| Compound | System | Functional | Remark | Distance from F to the nearest surface In atom [Å] | Longest adsorbate–surface F–In bond [Å] | Vertical distance above the highest heavy atom of the adsorbate-free surface [Å] |
|---|---|---|---|---|---|---|
| clean InP(110) | F atom (bonded to 2 In of the surface; one of 2 alike) of reacted ClF3 (split into Cl (on In and P), 2 × F (on In) and F (on P)), coverage 0.68 per nm² | r2SCAN+rVV10 | other products may be lower | 2.14 | 2.15 | -0.9 |